Q: What does DFT-r2SCAN give for Mg2ScNbO6 in R3 (at 600 K)?
A: The frequency at 50% cumulative lattice thermal conductivity is 83 cm⁻¹ and the frequency at 90% cumulative lattice thermal conductivity is 208 cm⁻¹.

Q: What does DFT-r2SCAN give for CdZn₃S₄ in #215 (remark: signs depend on the cell's orientation)?
A: The piezoelectric polarisation per unit strain, e14 is 0.18 C m⁻².

Q: What does DFT-r2SCAN give for La₃AgO₆ in #10?
A: The Ag–O nearest-neighbor distance is 2.00 Å and the La–O nearest-neighbor distance is 2.33 Å.

Q: What does r²SCAN+SOC give for valence-band holes in Si₂Se in #63 (remark: The undoped crystal's own electrons and holes change the coefficient by 10 μV/K or more up to 10¹⁹ per cm³ at 300 K, up to 10²⁰ at 600 K and up to 10²⁰ at 900 K, and the second set's often at heavier doping and lower temperature too. Those values, of which some even have their sign reversed, hang on the gap, and on giving electrons and holes the same relaxation time. r2SCAN usually makes a gap too narrow. HSE06 gives these bands a gap of 0.50 eV)?
A: The 600 K Seebeck coefficient when doped to 1e+18 carriers per cubic centimeter is -14 uV/K, the 600 K Seebeck coefficient when doped to 1e+19 carriers per cubic centimeter is 35 uV/K and the 600 K Seebeck coefficient when doped to 1e+20 carriers per cubic centimeter is 119 uV/K.

Task: estimate the DFT-HSE06 result for the O(1s) photoemission peak of ZrCuSiAs-type LaZnAsO in #129.
Answer: EB measured from E_VBM 528.37 eV

Task: estimate the DFT-r2SCAN result for BiMgO₃ in #148.
Answer: electronic dielectric constant 6.02, ε_ionic 15.8, n 2.45, birefringence 0.018, sub-gap reflectivity R 0.177 and αe 10.1 Å³ per formula unit

Task: estimate the DFT-r2SCAN result for Ca₃P₆O₆N₈ in #147.
Answer: Fröhlich α (electrons) 4.48, binding energy of the electron polaron 220 meV, polaron effective mass m*p (electron) 2.8 m0, hole polaron coupling constant (Froehlich alpha) 6.38 and mean polar LO phonon energy 46 meV

Q: What does DFT-r2SCAN give for LaBiSnO₆ in #163 (300 K)?
A: The third- to second-order force ratio F3/F2 in percent at classical thermal displacements is 15, the percentage share of four-phonon interactions in the scattering of heat-conducting phonons is 4 and the percentage of κ_lat carried by phonon coherences is 5.

Task: estimate the DFT-r2SCAN result for SrCaZnAsP in #36 (remark: signs depend on the cell's orientation).
Answer: r23 (ionic) -0.60 pm/V, r13 (ionic) -0.55 pm/V, r33 (ionic) 1.08 pm/V, r42 (ionic) 0.09 pm/V and r51 (ionic) -0.04 pm/V

Task: estimate the HSE06+SOC result for conduction-band electrons in CaAg₂S₂ in #164.
Answer: 300 K Seebeck coefficient when doped to 1e+18 carriers per cubic centimeter -299 uV/K, 300 K Seebeck coefficient when doped to 1e+19 carriers per cubic centimeter -126 uV/K and 300 K Seebeck coefficient when doped to 1e+20 carriers per cubic centimeter -34 uV/K

Task: estimate the r²SCAN+SOC result for conduction-band electrons in Ag₂BiScS₄ in #10 (remark: The undoped crystal's own electrons and holes change the coefficient by 10 μV/K or more up to 10¹⁸ per cm³ at 900 K, and the second set's often at heavier doping and lower temperature too. Those values hang on the gap, and on giving electrons and holes the same relaxation time. r2SCAN usually makes a gap too narrow. HSE06 gives these bands a gap of 1.15 eV).
Answer: 900 K Seebeck coefficient when doped to 1e+18 carriers per cubic centimeter -335 uV/K, 900 K Seebeck coefficient when doped to 1e+19 carriers per cubic centimeter -498 uV/K, 900 K Seebeck coefficient when doped to 1e+20 carriers per cubic centimeter -312 uV/K and 900 K Seebeck coefficient when doped to 1e+21 carriers per cubic centimeter -138 uV/K

Q: What does r²SCAN+SOC give for valence-band holes in LiHC₂O₂ in #2?
A: The max. power factor/τ (T = 300 K) is 18 ×10¹⁰ W/(m K² s), the max. power factor/τ (T = 600 K) is 24 ×10¹⁰ W/(m K² s) and the max. power factor/τ (T = 900 K) is 25 ×10¹⁰ W/(m K² s).